DFT results

- Th2FeB10 (#55): r²SCAN interband ε2 (3 eV) 12, interband ε2 (5 eV) 9.9